{"formula": "orthorhombic ordered Ga1.5Al0.5O3", "sg": "No. 33", "xc": "r2SCAN", "density [g/cm³]": 5.59, "energy above competing phases [meV/atom]": 16, "cohesive energy [eV/atom]": 5.26}
{"formula": "tetragonal ordered K0.6Li0.4NbO3", "sg": "No. 100", "xc": "r2SCAN", "density [g/cm³]": 4.27, "energy above competing phases [meV/atom]": 18, "cohesive energy [eV/atom]": 5.99, "measured": "density 4.42 g/cm³"}
{"formula": "trigonal magnesium nickel oxide (Mg10Ni9O21)", "sg": "No. 165", "xc": "r2SCAN+U", "density [g/cm³]": 4.88}
{"formula": "rhombohedral chromium ruthenium carbide (Cr4RuC4)", "sg": "No. 160", "xc": "r2SCAN", "density [g/cm³]": 7.39, "energy above competing phases [meV/atom]": 152, "cohesive energy [eV/atom]": 5.48, "states at Fermi level [per eV per atom]": 0.48}
{"formula": "tetragonal calcium yttrium aluminum oxide (CaYAlO4)", "sg": "No. 107", "xc": "r2SCAN", "density [g/cm³]": 4.67, "energy above competing phases [meV/atom]": 16, "cohesive energy [eV/atom]": 6.52}
{"formula": "tetragonal Cd2 Si1 Te4", "sg": "No. 82", "xc": "r2SCAN+rVV10", "density [g/cm³]": 5.61, "energy above competing phases [meV/atom]": 0, "cohesive energy [eV/atom]": 2.83}
{"formula": "tetragonal Sb3 Sc2 Te1", "sg": "No. 99", "xc": "r2SCAN", "density [g/cm³]": 6.39, "energy above competing phases [meV/atom]": 154, "cohesive energy [eV/atom]": 3.74, "states at Fermi level [per eV per atom]": 0.49}
{"formula": "tetragonal barium tantalum vanadium oxide (Ba2TaVO6)", "sg": "No. 139", "xc": "r2SCAN+U", "density [g/cm³]": 7.52, "energy above competing phases [meV/atom]": -14}
{"formula": "AgGaSnSiP4", "sg": "P-42c", "xc": "r2SCAN", "density [g/cm³]": 4.35, "energy above competing phases [meV/atom]": 27, "cohesive energy [eV/atom]": 3.60}
{"formula": "monoclinic yttrium copper scandium telluride (YCu2ScTe4)", "sg": "No. 10", "xc": "r2SCAN+rVV10", "density [g/cm³]": 5.98, "energy above competing phases [meV/atom]": 29, "cohesive energy [eV/atom]": 4.33}
{"formula": "tetragonal Ag1 As2 Li1 Mg1 Zn1", "sg": "No. 115", "xc": "r2SCAN", "density [g/cm³]": 5.20, "cohesive energy [eV/atom]": 2.70}
{"formula": "rhombohedral thallium bismuth oxide (Tl3BiO3)", "sg": "No. 160", "xc": "rev-vdW-DF2", "density [g/cm³]": 9.86}
{"formula": "tetragonal gallium nitride (GaN)", "sg": "No. 136", "xc": "r2SCAN", "density [g/cm³]": 5.84, "energy above competing phases [meV/atom]": 56, "cohesive energy [eV/atom]": 4.41, "measured": "GaN (P63mc): cohesive energy 206 kcal/mol; GaN (wurtzite, P63mc): density 6.15 g/cm³ (300 K)"}
{"formula": "monoclinic holmium tin fluoride (HoSnF7)", "sg": "No. 4", "xc": "r2SCAN0", "density [g/cm³]": 5.29, "energy above competing phases [meV/atom]": 7}
{"formula": "Li3Pd4Be16Al", "sg": "I-42m", "xc": "r2SCAN", "density [g/cm³]": 4.46, "energy above competing phases [meV/atom]": -11, "cohesive energy [eV/atom]": 3.90, "states at Fermi level [per eV per atom]": 0.18}
{"formula": "NbFeSb half-Heusler", "xc": "r2SCAN", "density [g/cm³]": 8.64, "energy above competing phases [meV/atom]": -19, "cohesive energy [eV/atom]": 4.80}